| crystal | system | functional | remark | core-level C 1s binding-energy shift (relative to C bonded to 3 C and Ru in gaseous Ru(dmbd)(CO)3, after adding the adsorbate-free surface's work function) [eV] |
|---|---|---|---|---|
| pristine platinum (111) substrate | C atom (in C9H9O3Ru; bonded to 3 C and Ru; one of 2 alike) of the adsorbed product of the step Ru(dmbd)(CO)3 → C9H9O3Ru* + H* (Ru(dmbd)(CO)3 dissociates at a C-H bond of one of the diene's methyls; dmbd = 2,3-dimethylbutadiene), at a coverage of 0.94/nm² | RPBE ΔSCF on r2SCAN+rVV10 geometries | not checked against measurements; the program warned about the relaxation's electronic state; the product may have lower forms | -1.05 |